First-principles data

tetragonal Ag$_2$AuIn (P4/mmm), on the lattice of Ni2AuIn | HSE06 hybrid DFT | density of states within about 0.2 eV of the Fermi level 0.200 states/eV per atom | mean Fermi velocity 15.80 10⁵ m/s